At the DFT (r2SCAN) level, a Si dangling bond (backed by two O and one Si) with Al in place of the Si near the interface of SiO2 on Si(001) (model 2) (0.9 Å into the amorphous SiO2 from interface 1) (remark: one site in one model; shallow levels aren't counted; the defect moves or rebonds away from this site; the carrier is trapped on other atoms nearby) shows a charge state of lowest formation energy with EF at the silicon valence band edge of 0.00 e and a most stable charge state for a Fermi level at the Si conduction-band edge of -1 e.

At the LAK on r2SCAN geometries level, a Zn atom (bonded to 4 O at 1.88 to 2.04 Å) in a-InZnO (In:Zn = 1:3) (defect-free, quenched sample 6) (remark: such values missed their lab check; a learned potential made the glass) shows a nuclear quadrupole coupling constant C_Q of ⁶⁷Zn of 17.0 MHz.

At the DFT (r2SCAN) level, a Ga atom (bonded to 4 O; 3.32 Å from the defect) at an O vacancy (charge 0; the missing O was bonded to 1 In, 1 Ga and 2 Zn; nearest metals Ga at 1.6 Å, Zn at 1.7 Å, In at 2.1 Å, Zn at 2.6 Å and Ga at 3.3 Å) in a-In–Ga–Zn–O with cation ratio In:Ga:Zn = 1:1:4 (remark: such values missed their lab check; a learned potential made the glass) shows a ⁷¹Ga NMR quadrupolar coupling parameter C_Q of -12.0 MHz and a quadrupolar asymmetry parameter ηQ of 0.67.

According to PBE0-D3(BJ)/SMD//B3LYP-D4 with no outer waters, the aqueous conversion of [Sc(SO4)2(H2O)4]⁻ (pentagonal bipyramidal, singlet, ligand bound by 3 sulfuryl O) to [Sc(SO4)2(H2O)4]⁻ (octahedral, singlet, ligand bound by 2 sulfuryl O) (ligand, in any protonation state: sulfate) (remark: not checked against measurements) has a standard Gibbs energy change (ΔG°, 25 °C) of -0.1 kJ mol⁻¹.

According to rev-vdW-DF2, cyclo[C(CH2CH3)(SiI2)CHCHCHCH]* + * → cyclo[C(CH2CH3)(SiI)CHCHCHCH]* + I* on CoSi2(110) (Co/Si-terminated) has a transition-state Si–I bond length for the bond being broken of 2.91 Å, a rigid-slab imaginary frequency at the first-order saddle point, given as a positive number of 23 cm-1, a net adsorbate charge at the transition state from Bader analysis of -1.13 e and a ZPE correction to Ea,fwd of -0.01 eV.

At the r2SCAN-D4//ωB97X-D3(BJ) level, the gas-phase dissociative ionization e⁻ + Si(OMe)3(Me-amd) → Si(OMe)3⁺ + Me-amd + 2 e⁻ (Me-amd: N,N'-dimethylacetamidinato) (remark: not checked against measurements) shows a thermochemical threshold Eth(0 K) of 10.25 eV.

At the LAK on r2SCAN geometries level, an O atom (neighbours Ga at 1.86 Å (which has 4 O), Ga at 1.91 Å (5 O), In at 2.14 Å (6 O); 3.73 Å from the defect) at an O vacancy (charge +2; the missing O was bonded to 1 In and 2 Ga; nearest metals Ga at 2.5 Å, In at 2.7 Å, In at 3.4 Å, Ga at 3.6 Å and Ga at 3.7 Å) in a-InGaO (In:Ga = 1:5) (remark: such values missed their lab check; a learned potential made the glass; includes a lasting rearrangement of the glass) shows a ¹⁷O quadrupolar coupling constant C_Q of 4.27 MHz and a quadrupolar asymmetry parameter ηQ of 0.29.

At the HSE06 ΔSCF level, an O atom (bonded to 1 Si at 1.63 Å and 2 Ga at 1.93 to 2.06 Å; 1.8 Å from the defect's centre; 0.6 Å into the amorphous SiO2 from the interface at the metal face (0001) of Al0.25Ga0.75N) at a Ga dangling bond (backed by three N) with added F (charge 0; at the interface at the metal face (0001) of Al0.25Ga0.75N) in a stack of slab of Al0.25Ga0.75N with SiO2-covered polar faces (remark: atoms' shifts narrowly missed their lab check; one small model of the interface; the passivant doesn't stay bonded at the defect; the defect has rebonded away from its first site) shows an O 1s core-level shift (CLS) referenced to the same atom in the defect-free cell of 0.89 eV.

At the LDA on r2SCAN+rVV10 geometries level, a shorted capacitor of polar (Pca21) ZrO2 (001) between Mo(110) electrodes (8 cation planes thick, bcc Mo strained to fit the film, abrupt single-domain model, polarization counted from cubic fluorite, with 1 O added for each outermost cation at its top interface, polarized away from the top interface) (remark: not checked against measurements) shows a Φn(top interface) − Φn(stoichiometric top interface) of 0.21 eV.

At the rev-vdW-DF2 level, the band of the rock of CH3 bonded to N (mixed with the antisymmetric N-C stretch of CH3 bonded to N; the lower in wavenumber of 2 such; 12 modes per cell) at the reacting site after the step Ti(NMe2)4 → Ti(NMe2)3* + NMe2* on Ru(0001), with a quarter layer of O in hcp hollows (2×2) (1.0 nm² cell) (remark: such values missed their lab check in r2SCAN+rVV10; the product may have lower forms) shows an intensity-weighted ⟨ν̃_harm⟩ of 1062 cm-1.

At the DFT (PBEsol) level, Cu-for-Ni substitution at the Σ5 (310)[001] STGB of fluorite NiSi2 (one solute atom per 0.92 nm²) (remark: not checked against measurements) shows a minimum segregation energy over all sites, relative to a substitutional site in bulk NiSi2 (negative if bound) of -1.28 eV.

According to DFT (r2SCAN), an O atom (bonded to 1 Ga and 3 Zn; 3.16 Å from the defect) at an O vacancy holding one H (charge +1; as H on metal; the missing O was bonded to 3 In and 1 Zn; nearest metals Zn at 1.9 Å, In at 2.1 Å, In at 2.2 Å, In at 2.8 Å and Zn at 3.0 Å) in a-In–Ga–Zn–O with cation ratio In:Ga:Zn = 5:1:3 (remark: such values missed their lab check; a learned potential made the glass) has a ¹⁷O quadrupolar coupling constant C_Q of 1.77 MHz and a quadrupolar asymmetry parameter ηQ of 0.80.

At the RPBE on rescaled r2SCAN geometries level, an extra N atom in amorphous W4N (in one cell, at the most stable site, with nearby atoms W 2.03, W 2.06, W 2.13, W 2.14, W 2.16 Å away, without zero-point energy) (remark: not checked against measurements; a learned potential made the glass) shows a solution energy per atom at the most stable site relative to N2 gas of -0.87 eV.

According to HSE06 on r2SCAN geometries, a Zn atom (bonded to 4 O; to 5 O without the defect; 2.38 Å from the defect) at an O vacancy holding one H (charge -1; as H on metal; the missing O was bonded to 5 Zn; nearest metals Zn at 2.0 Å, Zn at 2.0 Å, Zn at 2.2 Å, Zn at 2.4 Å and Zn at 2.5 Å) in a-GaZnO (Ga:Zn = 1:5) (remark: such values missed their lab check; a learned potential made the glass; it may ionize in a larger cell; metals trap two of the electrons, and in HSE06 such forms are almost never as stable as charge +1) has a nuclear quadrupole coupling constant C_Q of ⁶⁷Zn of -21.0 MHz.

According to r2SCAN+rVV10, a T-phase (P42/nmc) HfO2 (001) film with 6 layers of metal ions and vacuum on both sides (indexed on a 3.6 × 3.6 × 5.2 Å cell, with 1 × (O replaced by 2 Cl) on each face per 25 Å² cell) (remark: the same calculation in HSE06 missed its lab check; it may have no barrier to the lower form; only metastable; the k-mesh can miss a band edge) has a depth of the bulk valence band maximum below the average of the two surface vacuum levels of 9.25 eV.

At the PBEsol + non-self-consistent spin-orbit coupling on rescaled r2SCAN geometries level, a freestanding 0.18 nm (100) film of trimolybdenum silicide (Mo3Si) (Pm-3n) (1 atomic layer, both faces Mo/Si-terminated) (remark: partly reconstructed from the ideal cut; functionals differ widely on its moments) shows a density of states at the Fermi level of 0.520 states/(eV atom).